| Compound | Case | Theory | Shortest adsorbate–surface S–Pd distance [Å] |
|---|---|---|---|
| EtSH/Pd(111) (clean surface) | adsorbed without dissociation, 0.95/nm² | rev-vdW-DF2 | 2.29 |